| Compound | Case | Functional | Remark | Result |
|---|---|---|---|---|
| (0001)-oriented β-Si3N4 with surface concentrations of 6.0 × 10¹⁴ NH2/cm² and 6.0 × 10¹⁴ NH/cm² | Si atom (in H2ISi; bonded to 2 H and I, and to N of the surface) of the adsorbed product of the step N-H* + SiH2I2 → N-SiH2I* + HI, at a coverage of 0.67/nm² | PBEsol ΔSCF on r2SCAN+rVV10 geometries | its lab check passed, but had no case like this; the product may have lower forms | binding energy Eb of the silicon 2p3/2 level with respect to the vacuum level of the surface without adsorbates (calibrated to one measured line) 105.56 eV; ΔBE(Si 2p3/2) vs. the substrate peak 1.01 eV |
| Cl–Si(100)(2×1) with one Si–Cl bond per dimer atom | surface Si atom (bonded to Cl and 2 Si, and to N of the adsorbate; 1.5 Å below the adsorbate-free surface's top heavy atom) beside reacted NF3 (split into N (on Si) and 3 × F (on Si)), at a coverage of 0.85/nm² | r2SCAN ΔSCF on r2SCAN+rVV10 geometries | other products may be lower | binding energy Eb of the silicon 2p3/2 level with respect to the vacuum level of the surface without adsorbates (calibrated to one measured line) 105.77 eV; ΔBE(Si 2p3/2) vs. the substrate peak 0.84 eV; initial-state term of ΔEB(Si 2p3/2) relative to the substrate line 0.32 eV; ΔBE_final(Si 2p3/2) vs. substrate peak 0.52 eV |